DFT results

Formula; Symmetry; Method; Result
Cs4H3F; Pm-3m; WC; harmonic mean of the directional hole effective masses 0.593 m₀
defect chalcopyrite mercury thiogallate; -; DFT (PBEsol); "harmonic mean of the directional hole effective masses 0.379 m₀; polycrystalline shear modulus in the Voigt-Reuss-Hill approximation 22.90 GPa; Hill Young's modulus E_H 57.95 GPa; second-order elastic constant C11 59.31 GPa; second-order elastic constant C12 27.59 GPa"